reaction (Cp)* → CHCHCHCHCH* on Co/Si-terminated CoSi2(110) by optB88-vdW//rev-vdW-DF2 (remark: not checked against measurements) -> reaction energy with each species adsorbed separately 0.00 eV
vitreous ZnSnO$_3$, reaction Zn-O + H2O → Zn-OH + H-O of one molecule with one Zn-O bond, at one 1.98 Å bond picked for a low product, with the attacked Zn bonded to 5 O, and the leaving O to 2 Zn and 2 Sn at angles of 94°, 102° and 108° to the bond by PBE0-D3(BJ) on r2SCAN+rVV10 geometries (remark: the same calculation in r2SCAN+rVV10 missed its lab check on reaction energies; a learned potential made the glass; other bonds change too; the search is unsure in glasses with a metal; the attacked bond doesn't fully break) -> net reaction energy E$_{rxn}$ (reference: molecule in vacuum and empty glass matrix, negative values favorable) -0.15 eV
PH$_2$(ads) → PH(ads) + H(ads) on tetragonal MoSi$_2$(110) (Mo/Si termination) by RPBE//rev-vdW-DF2 (remark: not checked against measurements) -> reaction energy with each species adsorbed separately -0.19 eV
fluorinated α-Al$_2$O$_3$(0001) with 15.3 F/nm², ligand transfer F* + Al(CH3)3 → CH3* + AlF(CH3)2, which hands CH3 to a top Al atom (originally bonded to 3 O and 3 F; already with 1 CH3 in place of as many F), surface unit cell of 1.37 nm² by HSE06-D3(BJ)//r2SCAN+rVV10 (remark: not checked against measurements; a surface atom is also pulled from its site; other bonds change too; the product has a lower form) -> net reaction energy including product desorption, relative to the separated reactants 2.73 eV, desorption energy of the volatile product 2.42 eV
Ge(001)-(2×1), bare except at the reaction site, reaction SiH2Cl* → SiH2* + Cl* (decomposition of an adsorbed fragment; the group's Cl moves to a surface Ge atom that is three or more bonds from its site, and its Si atom bonds to a surface Ge atom that is two bonds from its site) at the two atoms of one dimer (Ge-SiH2Cl and Sn-Cl), surface cell area 2.56 nm² by RPBE//r2SCAN+rVV10 (remark: not checked against measurements; the reference surface relaxed to a lower form) -> best-site reaction energy to the product, among the sites sampled 0.19 eV
reaction CH$_2$CHCH$_2$* → CH$_2$CHCH* + H* on Ni-terminated δ-Ni$_2$Si(100) (axes b < a < c) precovered with 5.7 SiCl per nm², 1.05 nm² surface supercell by r2SCAN+rVV10//rev-vdW-DF2 (remark: not checked against measurements; the layer rearranges into a higher form than its reference, and a lower one may exist) -> reaction energy with each species adsorbed separately 0.44 eV
the reaction Rh(CH2CHCHCH)* → Rh* + CH2CHCHCH* on Rh(100) by rev-vdW-DF2 (remark: this method puts whole depositions too far uphill) -> reaction energy with each species adsorbed separately -0.07 eV
otherwise H-covered Si(001)-2×1 with unrebonded SB steps, reaction Ga(CH3)3(g) → Ga(CH3)2* + CH3* (dissociative adsorption) at two neighbouring atoms of a step's edge (bare Si and bare Si), 4.73 nm² cell by r2SCAN+rVV10 (remark: not checked against measurements) -> reaction energy relative to the separated reactants -2.89 eV
the reaction Ti(NH3)CpCl* → Ti(NH2)CpCl* + H* on N/Ti-terminated TiN(100) by optB88-vdW//rev-vdW-DF2 (remark: this method puts whole depositions too far uphill) -> reaction energy with each species adsorbed separately -0.74 eV
splitting of adsorbed C$_2$H$_5$ into adsorbed CH$_3$CH and one hydrogen adatom on the silicon-terminated (210) face of HfSi (axis lengths b < c < a) by RPBE//rev-vdW-DF2 (remark: not checked against measurements) -> reaction energy with each species adsorbed separately -0.05 eV
SiH$_3$Br* → SiH$_2$Br* + H* on Si-terminated ZrSi$_2$(021) (c < a < b) by r2SCAN+rVV10//rev-vdW-DF2 (remark: not checked against measurements) -> reaction energy with each species adsorbed separately -1.42 eV
hydroxylated rutile SnO$_2$(110) (4.7 terminal OH nm⁻², 4.7 bridging OH nm⁻²), reaction O-ZnCl* + H2O → O-Zn(OH)* + HCl (co-reactant's ligand exchange; following O-H* + ZnCl2 → O-ZnCl* + HCl; the grafted Zn is bonded to one O and one OH of the surface), surface cell area 1.29 nm² by r2SCAN+rVV10 (remark: not checked against measurements; other bonds change too; sensitive to the slab's thickness) -> overall reaction energy, from separated reactants to separated products 0.78 eV
bond-breaking step that turns adsorbed HCN into adsorbed CN plus hydrogen adatom on Ni/Si-terminated NiSi(111) by rev-vdW-DF2 (remark: not checked against measurements) -> reaction energy with each species adsorbed separately 0.37 eV
AlN(0001) surface with spectator H adatoms away from the reaction site, reaction AlCl3(g) + NH2* → NH(AlCl2)* + HCl(g) (exchange with a surface group; the two bonds swap partners) at a surface Al atom, H coverage of 3/4 monolayer, adjacent Al-H group, surface supercell of 1.00 nm² by ωB97M-V//r2SCAN+rVV10 (remark: not checked against measurements; the surface rearranged as it relaxed) -> overall reaction energy, from separated reactants to separated products -0.66 eV
the reaction Al(CH3CH(CH2)CH3)2* + ZrF4* → Al(CH3CH(CH2)CH3)2F* + ZrF3* on Al-terminated D023-ZrAl3(110) by RPBE//rev-vdW-DF2 (remark: this method puts whole depositions too far uphill) -> reaction energy with each species adsorbed separately 0.38 eV
reaction Rh(PF3)* → Rh* + PF3* on Al/Rh-terminated RhAl(110) precovered with 11.9 Al per nm², 1.01 nm² surface supercell by r2SCAN+rVV10//rev-vdW-DF2 (remark: this method puts whole depositions too far uphill) -> reaction energy with each species adsorbed separately 0.50 eV
NiCl2(10-14), ligand transfer Cl* + Ga(CH3)3 → CH3* + GaCl(CH3)2, which hands CH3 to a top Ni atom (originally bonded to 5 Cl), 1.44 nm² cell by rev-vdW-DF2//r2SCAN+rVV10 (remark: not checked against measurements; its electronic state is in doubt) -> ΔE from separated reactants to adsorbed products, prior to desorption 0.16 eV
α-cristobalite SiO$_2$(101) at a hydroxyl coverage of 4.9 nm⁻² (one OH per silanol Si), reaction In-O-H* + SiH3(NiPr2) → In-O-SiH3* + HNiPr2 (next cycle's ligand exchange; following O-H* + InMe3 → O-InMe2* + CH4 and then O-InMe2* + H2O → O-InMe(OH)* + CH4 and then O-InMe(OH)* + H2O → O-In(OH)2* + CH4; the grafted In is bonded to one O and one OH of the surface), 1.63 nm² surface cell by HSE06-D3(BJ)//r2SCAN+rVV10 (remark: not checked against measurements; other bonds change too; the starting surface has a lower form) -> energy of the separated products relative to the separated reactants -0.69 eV, reaction energy ΔE$_r$ before product desorption, referenced to the separated reactants -2.03 eV, E$_{des}$ of the gas-phase product 1.34 eV
the reaction HCOOH* → COOH* + H* on Ir(111) precovered with 2.9 PF3 per nm², 1.03 nm² cell by optB88-vdW//rev-vdW-DF2 (remark: not checked against measurements) -> reaction energy with each species adsorbed separately -0.68 eV
the reaction Al(CH3CH(CH2)CH3)3F* → Al(CH3CH(CH2)CH3)3* + F* on Al/Ru-terminated RuAl(110) by r2SCAN+rVV10//rev-vdW-DF2 (remark: this method puts whole depositions too far uphill; the slab's lower magnetic state isn't used) -> reaction energy with each species adsorbed separately -0.27 eV
vitreous In$_2$O$_3$, reaction In-O + H2 → In-H + H-O of one molecule with one In-O bond, single representative site, r(In–O) = 2.11 Å, 5 O on the attacked In, 4 In on the leaving O, angles to the bond 99°/117°/126° by PBE0-D3(BJ) on r2SCAN+rVV10 geometries (remark: the same calculation in r2SCAN+rVV10 missed its lab check on reaction energies; a learned potential made the glass; other bonds change too; the search is unsure in glasses with a metal; reducing the cations instead may be far more favourable) -> net reaction energy E$_{rxn}$ (reference: molecule in vacuum and empty glass matrix, negative values favorable) 1.36 eV
AlFI(ads) → AlI(ads) + F(ads) on Al-terminated NiAl(100) by RPBE//rev-vdW-DF2 (remark: this method puts whole depositions too far uphill) -> reaction energy with each species adsorbed separately -0.66 eV
reaction Cu(dmap)2* → Cu(dmap)* + dmap* on Al-terminated θ-CuAl2(001) precovered with 10.9 O per nm², 1.83 nm² cell, dmap: 1-dimethylamino-2-propoxide by optB88-vdW//rev-vdW-DF2 (remark: this method puts whole depositions too far uphill; the surface itself rearranges; the layer rearranges into a higher form than its reference, and a lower one may exist; an adsorbed state may be short-lived; it may split as it lands; the layer rearranges into a lower form than its reference; the layer has a lower arrangement that the search missed) -> reaction energy with each species adsorbed separately -2.44 eV
SiHI$_3$* → SiI$_3$* + H* on C49 TiSi$_2$(021) (Si-terminated, a < c < b setting) by r2SCAN+rVV10//rev-vdW-DF2 (remark: not checked against measurements; the surface itself rearranges; an adsorbate has partly split) -> reaction energy with each species adsorbed separately -1.40 eV
NH$_2$(a) → NH(a) + H(a) on Si-terminated t-WSi$_2$(112) predosed to a coverage of 7.2 N atoms/nm², 1.24 nm² surface supercell by RPBE//rev-vdW-DF2 (remark: not checked against measurements; the surface itself rearranges) -> reaction energy with each species adsorbed separately 0.19 eV
reaction N2* → 2 N* on Sc/Si-terminated ScSi(010) (axes c < a < b) by optB88-vdW//rev-vdW-DF2 (remark: not checked against measurements) -> reaction energy with each species adsorbed separately -1.19 eV
CH$_2$N* → HCN* + H* on Al/Cu-terminated η2-CuAl(001) (axes b < c < a) by r2SCAN+rVV10//rev-vdW-DF2 (remark: not checked against measurements) -> reaction energy with each species adsorbed separately 0.72 eV
bond-breaking step that turns adsorbed CH$_3$CH(CH$_3$)O into adsorbed CH$_3$CHCH$_3$ plus oxygen adatom on Si/Ti-terminated Ti$_5$Si$_3$(0001) by r2SCAN+rVV10//rev-vdW-DF2 (remark: not checked against measurements; run without spin, with rev-vdW-DF2's change with spin added; the program warned about an electronic state; an adsorbed atom has sunk below the surface) -> reaction energy with each species adsorbed separately -2.42 eV
amorphous Ta2O5 with 4.7 OH per nm², reaction O-H* + O-Ti(NMe2)3* → (O)2Ti(NMe2)2* + HNMe2 (later ligand exchange; following O-H* + Ti(NMe2)4 → O-Ti(NMe2)3* + HNMe2; the grafted Ti is bonded to two O and one OH of the surface), 1.27 nm² cell by ωB97M-V//r2SCAN+rVV10 (remark: not checked against measurements; one patch of a glass that a learned potential made) -> reaction energy to the separated products -0.26 eV, reaction energy with products still adsorbed -0.50 eV, desorption energy of the gas-phase product 0.24 eV
bare monoclinic HfO2(-111), ligand transfer O* + TaF5 → O-TaF4* + F*, which hands F to a top Hf atom (originally bonded to 6 O), 1.31 nm² cell by r2SCAN+rVV10 (remark: not checked against measurements; the ligand ends on another atom) -> reaction energy from the separated reactants to the product, at the best site found -3.77 eV
5-coordinate surface site on α-AlF$_3$(01$\bar{1}$2), ligand transfer F* + HBr → Br* + HF, which hands Br to a top Al atom (originally bonded to 5 F), surface unit cell of 1.92 nm² by r2SCAN+rVV10 (remark: not checked against measurements; the ligand ends on another atom) -> ΔE$_r$ from the lowest-energy bound state found to the separated products 1.67 eV
Ge(001)-(2×1), bare except at the reaction site, reaction GeH2* → GeH* + H* (decomposition of an adsorbed fragment; the group's H moves to a surface Ge atom that is bonded to its site) bridging neighbouring atoms of two dimers in one row (Ge and Ge), surface cell area 2.56 nm² by r2SCAN+rVV10 (remark: not checked against measurements; other bonds change too; the surface rearranged as it relaxed) -> reaction energy, E(products) − E(reactants) -0.47 eV